We ran PBEsol on a 5-atom Ru nanocluster on a bare rutile TiO2(110) support (no chemical reaction with the support) (remark: the same calculation in r2SCAN+rVV10 missed its lab check; depends on the slab's thickness) and found that its energy of the heaped or upright form less the flat-lying form is -1.70 eV.

We ran (RPA+rSE)@PBEsol//r2SCAN+rVV10 on the reaction OH(surface) + HF(g) → F(surface) + H2O(g) on structurally rearranged OH-functionalized amorphous SiO2 surface following OH-to-F ligand exchange at 4.1 nm⁻² (surface unit cell of 1.45 nm²) (remark: not checked against measurements; a rebuilt layer, which a real surface needn't reach; one patch of a glass that a learned potential made) and found that its avg. reaction energy, zero to current coverage is -0.35 eV.

When the gas-phase reaction MoCpEt(CO)3 + H2 → MoCpH(CO)3 + C2H6 is calculated with PBE0-D3(BJ) (remark: not checked against measurements; oxidative addition wasn't searched), the enthalpy of activation, ΔH‡, at T = 298 K for a single step, with separated reactants as the zero of enthalpy is 181.6 kJ/mol and the ΔS‡ (298 K, 1 bar), one step, relative to separated reactants is -101 J/(mol K).

When the etch step *Hf + *OH + HCl(g) + H2O(g) → *Hf-Cl + H2O(g) + H2O(g) (HCl turning OH into H2O, with H2O as the proton's relay) on hydroxyl-terminated monoclinic-phase HfO2(001) carrying 7.6 bridging OH groups per nm² (surface unit cell of 1.06 nm²) is calculated with r2SCAN+rVV10, the zero-point energy correction to the reaction energy, from separated reactants to separated products is 0.04 eV.

We ran ωB97M-V/C-PCM//B3LYP-D4 on the aqueous cleavage of the Hf-O bond of Hf(OH)3-OZr(OH)3 (a cluster model of doped or mixed HfO2) by HF (3 additional explicit water molecules, 1 M etchant, pathway in which the metal first binds the incoming group) (remark: this method missed its lab check; the change with temperature is unreliable; the metal has fewer neighbors than in many solids, so may react far more easily than its film; the metal may hold too few waters; ωB97M-V's barriers on metals are below measured ones; forms with a further bridge, which can be much lower, were left out) and found that its lg(k/s⁻¹) per bond from Eyring theory at 80 °C and c(etchant) = 1 mol/L is -3.3.

We ran HSE06 on a pair made of Al substituting for Y and H in an interstitial position (Al_Y–H_i) in cubic yttrium oxide in Ia-3 (ground-state structure at each charge state q) (remark: not checked against measurements) and found that its shift of the defect formation energy on -1.5% hydrostatic volume change, q = +1, Fermi level pinned at the valence band maximum is -112 meV, its shift of the defect formation energy on +1.5% hydrostatic volume change, q = +1, Fermi level pinned at the valence band maximum is 94 meV, its strain-induced change in formation energy of the defect in charge state +1 with the Fermi level at the valence band maximum, most favourable orientation, (001) biaxial strain of -2% is -198 meV, its strain-induced change in formation energy of the defect in charge state +1 with the Fermi level at the valence band maximum, most favourable orientation, (001) biaxial strain of +2% is 118 meV, its E_form(ε = -1%) − E_form(ε = 0), uniaxial σ ∥ [110], q = +1, EF = EV, lowest-energy orientation is -68 meV and its E_form(ε = +1%) − E_form(ε = 0), uniaxial σ ∥ [110], q = +1, EF = EV, lowest-energy orientation is -22 meV.

We ran r2SCAN + defect scattering theory on Cl in an interstitial position (Cl_i) in Al2La in Fd-3m (remark: not checked against measurements) and found that its residual resistivity increase per at.% of defects, dilute limit is 39.4 μΩ cm per at.%.

We ran r2SCAN+rVV10 on Ta(NtBu)(NEt2)3 adsorbed on bare Ge(100), with buckled dimers (p(2×2)) (undissociated, 0.39 molecules/nm²) and found that its distortion energy of the surface on adsorption is 1.25 eV, its molecular deformation energy on adsorption is 1.51 eV, its interaction energy of the deformed adsorbate and surface is -4.72 eV and its E_ads,nl (nonlocal dispersion part of the adsorption energy) is -1.20 eV.

When the oxidative attack of Br2 on the Ga–Sb bond of the Ga(OH)2(H2O)–SbH2 cluster model of GaSb in water (3 further explicit waters, etchant at 1 mol/L) is calculated with ωB97M-V/SMD//B3LYP-D4 (remark: this method missed its lab check; includes the metal's uptake of water; the metal may hold too few waters), the reactant-complex free energy at 25 °C, referenced to the free reactants is 33.1 kJ/mol and the Gibbs free energy of the product complex relative to the separated reactants at 25 °C is -260.5 kJ/mol.

When the model's only Si atom bonded to three O and one Si in the Si0.75Ge0.25 in a stack of nitrided SiO2 on Si0.75Ge0.25(110) strained to Si is calculated with PBEsol on HSE06 geometries (remark: atoms' shifts narrowly missed their lab check; one small model of the interface; the frozen core made Si's shifts 12% too large in test molecules), the initial-state Si 2p binding-energy shift (relative to the mean line inside the Si0.75Ge0.25) is 1.08 eV.

We ran r2SCAN on a Ga atom (bonded to 5 O; 3.94 Å from the defect) at interstitial H (charge -1; as H on metal; nearest metals Ga at 1.6 Å, Zn at 1.8 Å, Zn at 2.9 Å, Ga at 3.1 Å and Zn at 3.5 Å) in amorphous-phase InGaZnO4 (remark: not checked against measurements; a learned potential made the glass; usually not the lowest form at this charge; includes a lasting rearrangement of the glass; without the cell's charged background, about 0.2 eV higher per unit of positive charge; with the core hole its sign may differ) and found that its initial-state gallium 1s core-electron binding energy minus its mean value in the film without defects is -0.03 eV and its Ga 1s binding energy shift in the initial-state approximation, relative to the same atom without the defect is 0.20 eV.

When the gas-phase reaction WCl5 + SiH3NHSiH3 → W(N(SiH3)2)Cl4 + HCl (second reactant: a molecular model of an imide bridge; surface modeled: silicon nitride) is calculated with transition-state theory with Eckart tunneling on PW6B95-D3(BJ)//ωB97X-D3(BJ) (ωB97X-V for some structures) (remark: not checked against measurements; strong spin-orbit coupling is left out), the log₁₀ of the rate coefficient in cm³ molecule⁻¹ s⁻¹ at 100 °C in the high-pressure limit is -19.2, the log₁₀ of the rate coefficient in cm³ molecule⁻¹ s⁻¹ at 200 °C in the high-pressure limit is -18.4, the log₁₀ of the rate coefficient in cm³ molecule⁻¹ s⁻¹ at 300 °C in the high-pressure limit is -17.9 and the log₁₀ of the rate coefficient in cm³ molecule⁻¹ s⁻¹ at 400 °C in the high-pressure limit is -17.4.

We ran LAK with a full core hole on r2SCAN geometries on an O atom (neighbours Ga at 1.86 Å (which has 3 O), Ga at 1.94 Å (5 O), In at 2.07 Å (7 O); 3.32 Å from the defect) at an O vacancy (charge 0; the missing O was bonded to 1 In and 2 Ga; nearest metals Ga at 1.6 Å, In at 1.6 Å, Ga at 2.7 Å, Ga at 3.0 Å and In at 3.2 Å) in a-In-Ga-O (cation ratio In:Ga = 1:1) (broadening = 1 eV, energy calibrated to expt. ZnO peak) (remark: not checked against measurements; a learned potential made the glass) and found that its X-ray absorption cross-section σ at O K-edge peak 1 of 3 is 0.73 Mb, its O K-edge absorption cross section at the 2nd of 3 peaks is 0.73 Mb and its photoabsorption cross-section σ at the 3rd of 3 O K-edge peaks is 0.96 Mb.

When MgF2 → MgF + F (gas phase) is calculated with PBE0-D3(BJ)//ωB97X-D3(BJ) (remark: not checked against measurements), the BDE(0 K) is 5.73 eV.

We ran r2SCAN molecular dynamics on one impact of a neutral 25 eV He atom on bare (100) face of W (incidence ⊥ surface, two top-layer W atoms 1.87 and 1.94 Å off the incident axis, slab T = 0 K, depth from the top host atom (+ below, − above)) (remark: one trajectory, not a mean) and found that its Ek(projectile) at t = 0.4 fs is 24.91 eV, its Ek(projectile) at t = 2.3 fs is 24.70 eV, its Ek(projectile) at t = 4.1 fs is 24.18 eV, its Ek(projectile) at t = 6.1 fs is 23.05 eV, its Ek(projectile) at t = 8 fs is 21.08 eV and its Ek(projectile) at t = 10.2 fs is 15.09 eV.

When H at an interstitial site in amorphous In-Ga oxide (In:Ga = 2:1 at. ratio) (model 1 (180 atoms/cell)) is calculated with HSE06 (relaxed in HSE06) + transition-state theory with r2SCAN prefactors (remark: a learned potential made the glass; the activation energy is too high, to judge by measurements), the Arrhenius Ea of defect diffusivity D, charge +1, 100–400 °C is 1.23 eV and the log10 D0 (cm²/s), q = +1, 100–400 °C is -1.6.

We ran r2SCAN+rVV10 with HSE06 band edges on interstitial Al in wurtzite CdS in P63mc (remark: a further charge may be stable; a lower state may be missing) and found that its lowest stable charge state q is 0.00 e.

We ran PBEsol on boundary diffusion of Cu in hcp Ru along the (10-13)[1-210] symmetric tilt boundary (remark: the same calculation in r2SCAN missed its lab check) and found that its diffusion activation energy along [1-210], including any defect formation is 3.31 eV, its diffusion activation energy along [30-3-2], including any defect formation is 5.21 eV, its change in diffusion activation energy from bulk to boundary (direction of lowest activation energy) is -1.71 eV and its lowest grain-boundary diffusion activation energy relative to bulk, including the segregation energy is -2.33 eV.

When the aqueous cleavage of the Ge-O bond of Ge(OH)3-OH by F⁻ (3 further explicit waters, etchant at 1 mol/L, associative path) is calculated with ωB97M-V/C-PCM//B3LYP-D4 (remark: this method missed its lab check; in ωB97M-V/SMD it lies below a neighboring minimum, so is no barrier from that side), the relative Gibbs energy of TS2 (2 H transfers, 25 °C, separated reactants = 0) is 50.8 kJ/mol.

We ran PBE0-D3(BJ) on the gas-phase reaction ZnMe(OiPr) → ZnHMe + Me2CO (remark: not checked against measurements) and found that its enthalpy change of the reaction at 298 K is 93.9 kJ/mol and its entropy of reaction, ΔS_rxn (T = 298 K, P = 1 bar) is 152 J/(mol K).

When Si–O bond cleavage in Si(OH)3-OSiH3 (a cluster model of SiO2) by OH⁻ in aqueous solution (plus 3 explicit H2O, etchant conc. 1 M, proceeding associatively) is calculated with ωB97M-V/C-PCM//B3LYP-D4 (remark: this method missed its lab check), the reactant-complex free energy at 25 °C, referenced to the free reactants is -20.4 kJ/mol, the activation free energy ΔG‡ from the isolated reactants to TS1 at 25 °C (H transfer with formation of the Si-O bond) is 31.7 kJ/mol, the Gibbs free energy of the intermediate (adduct) relative to the separated reactants at 25 °C is 2.3 kJ/mol, the G_rel(TS2) at 25 °C (Si–O bond rupture, isolated reactants = 0) is 24.3 kJ/mol and the Gibbs free energy of the product complex relative to the separated reactants at 25 °C is -21.3 kJ/mol.

When Au at a substitutional site (Au_C) in carbon in Fd-3m (charge state -1, 2 unpaired electrons) is calculated with HSE06 (remark: rough, as its spin state depends on the k-points), the smallest eigenvalue of the on-site force-constant matrix of Au is 38.5 eV/Å², the intermediate principal on-site spring constant k_mid of gold is 38.5 eV/Å² and the Au self-force constant along the stiffest principal axis is 49.7 eV/Å².

When substitutional Rh on the Hf site in amorphous Hf41Si11N48 (site-averaged) is calculated with RPBE on r2SCAN geometries (remark: not checked against measurements; a learned potential made the glass), the substitution energy with bulk Rh and bulk Hf as reference states is 2.11 eV.

We ran HSE06 on r2SCAN geometries (VASP) on Se on Sb's site at the intrinsic stacking fault on (111) in InSb in F-43m (charge +1, relative to its site in the bulk on the polar fault's lower-energy side) (remark: not checked against measurements; uncertain by about 0.005 eV from the potential step across the fault) and found that its relative defect energy ΔE at a hexagonal (h) site 0.5 Å from the fault mid-plane towards the anion-polar face is -0.016 eV and its relative energy of the site with local hexagonal stacking 3.3 Å from the fault midplane on the cation-face side is -0.008 eV.